Simulation summary

Si3Ge (space group P-4m2) in which Tl replaces 2.08% of the Si atoms (7.5×10²⁰ cm⁻³), ordered alloy, periodic array of neutral dopants, site beside 2 Si and 2 Ge, at the undoped r2SCAN lattice, site symmetry mm2, no spin-orbit coupling by LAK on r2SCAN geometries (remark: the same calculation in HSE06 missed its lab check; another form is close in energy, and other methods may prefer it) → calculated dopant-induced band-gap change ΔEg between host-derived band edges -0.172 eV
In2O3 (Ia-3) doped with chlorine to 4.8×10²⁰ cm⁻³ (1.04% of the oxygen sites), periodic array of neutral dopants, at the undoped r2SCAN lattice, no spin-orbit coupling by DFT (r2SCAN) (remark: the same calculation in HSE06 missed its lab check) → calculated dopant-induced band-gap change ΔEg between host-derived band edges 0.006 eV
GaP (F-43m) with Be on 1.56% of the Ga sites (3.9×10²⁰ cm⁻³), periodic array of neutral dopants, at the undoped r2SCAN lattice, no spin-orbit coupling by DFT (r2SCAN) (remark: the same calculation in HSE06 missed its lab check) → calculated dopant-induced band-gap change ΔEg between host-derived band edges -0.003 eV
F-43m phase of AlSb with Zn-for-Al substitution at 6.25% of the Al positions (doping level 1.1×10²¹ cm⁻³), periodic array of neutral dopants, at the undoped r2SCAN+rVV10 lattice, no spin-orbit coupling by HSE06 on r2SCAN geometries (remark: this method missed its lab check) → calculated dopant-induced band-gap change ΔEg between host-derived band edges -0.063 eV
ZnTe (F-43m) with I on 1.56% of the Te sites (2.8×10²⁰ cm⁻³), periodic array of neutral dopants, at the undoped r2SCAN+rVV10 lattice, no spin-orbit coupling by LAK on r2SCAN geometries (remark: the same calculation in HSE06 missed its lab check) → calculated dopant-induced band-gap change ΔEg between host-derived band edges -0.021 eV
zirconium-doped c-SrTiO3 (Pm-3m) (Zr on 12.5% of Ti sites, 2.1×10²¹ Zr atoms per cm³), periodic array of neutral dopants, at the undoped r2SCAN lattice, no spin-orbit coupling by LAK on r2SCAN geometries (remark: the same calculation in HSE06 missed its lab check; forms that distort the whole host were lower) → calculated dopant-induced band-gap change ΔEg between host-derived band edges 0.110 eV
rutile GeO2 (P42/mnm) with Sb on 6.25% of the Ge sites (2.2×10²¹ cm⁻³), periodic array of neutral dopants, at the undoped r2SCAN lattice, no spin-orbit coupling by DFT (r2SCAN) (remark: the same calculation in HSE06 missed its lab check) → calculated dopant-induced band-gap change ΔEg between host-derived band edges -0.062 eV
GaSb (F-43m) with Cd on 1.56% of the Ga sites (2.7×10²⁰ cm⁻³), periodic array of neutral dopants, at the undoped r2SCAN+rVV10 lattice, no spin-orbit coupling by DFT (r2SCAN) (remark: the same calculation in HSE06 missed its lab check) → calculated dopant-induced band-gap change ΔEg between host-derived band edges -0.027 eV
GaSb (F-43m) with In on 3.12% of the Ga sites (5.5×10²⁰ cm⁻³), periodic array of neutral dopants, at the undoped r2SCAN+rVV10 lattice, no spin-orbit coupling by DFT (r2SCAN) (remark: the same calculation in HSE06 missed its lab check) → calculated dopant-induced band-gap change ΔEg between host-derived band edges 0.017 eV
F-43m phase of AlSb with O-for-Sb substitution at 6.25% of the Sb positions (doping level 1.1×10²¹ cm⁻³), periodic array of neutral dopants, at the undoped r2SCAN+rVV10 lattice, site symmetry 3m, no spin-orbit coupling by DFT (r2SCAN) (remark: not checked against measurements) → calculated dopant-induced band-gap change ΔEg between host-derived band edges 0.087 eV
InSb (space group F-43m) doped with 4.5×10²⁰ cm⁻³ Si occupying 3.12% of the In sublattice, periodic array of neutral dopants, at the undoped r2SCAN+rVV10 lattice, no spin-orbit coupling by LAK on r2SCAN geometries (remark: the same calculation in HSE06 missed its lab check) → calculated dopant-induced band-gap change ΔEg between host-derived band edges -0.124 eV
InGaZnO4 (R3m) with [F_O] = 4.9×10²⁰ cm⁻³ (1% of all O sites), crystal with Ga and Zn in separate layers, periodic array of neutral dopants, site beside 1 Ga and 3 Zn, at the undoped r2SCAN lattice, site symmetry 3m, no spin-orbit coupling by DFT (r2SCAN) (remark: the same calculation in HSE06 missed its lab check; another form is close in energy, and other methods may prefer it) → calculated dopant-induced band-gap change ΔEg between host-derived band edges -0.006 eV
MgZnO2 (Pmc21) with Cl on 3.12% of the O sites (1.3×10²¹ cm⁻³), ordered alloy, periodic array of neutral dopants, site beside 2 Mg and 2 Zn, at the undoped r2SCAN lattice, site symmetry m, no spin-orbit coupling by TASK on r2SCAN geometries (remark: the same calculation in HSE06 missed its lab check; another form is close in energy, and other methods may prefer it) → calculated dopant-induced band-gap change ΔEg between host-derived band edges -0.014 eV
Br-doped 2H-MoS2 (P63/mmc) with 1.56% of S sites substituted (5.8×10²⁰ cm⁻³), bulk layered crystal, periodic array of neutral dopants, at the undoped r2SCAN+rVV10 lattice, site symmetry m, no spin-orbit coupling by r2SCAN on r2SCAN+rVV10 geometries (remark: not checked against measurements; another form is close in energy, and other methods may prefer it; other states lie between the host-like edges) → calculated dopant-induced band-gap change ΔEg between host-derived band edges -0.013 eV
GaP (space group F-43m) doped with 7.7×10²⁰ cm⁻³ Mg occupying 3.12% of the Ga sublattice, periodic array of neutral dopants, at the undoped r2SCAN lattice, no spin-orbit coupling by DFT (r2SCAN) (remark: the same calculation in HSE06 missed its lab check) → calculated dopant-induced band-gap change ΔEg between host-derived band edges -0.010 eV
AlP (space group F-43m) doped with 3.8×10²⁰ cm⁻³ S occupying 1.56% of the P sublattice, periodic array of neutral dopants, at the undoped r2SCAN lattice, no spin-orbit coupling by TASK on r2SCAN geometries (remark: the same calculation in HSE06 missed its lab check) → calculated dopant-induced band-gap change ΔEg between host-derived band edges -0.024 eV